DFT results

β-SiB₃ / HSE06 / volume: 10 Å³ per atom
barium scandium oxide (BaScO₃) (No. 221) / r2SCAN / volume: 15 Å³ per atom
Au(SeO₃)Br (No. 2) / r2SCAN+rVV10 / volume: 18 Å³ per atom
NbMo (Pm-3m) / r2SCAN / volume: 17 Å³ per atom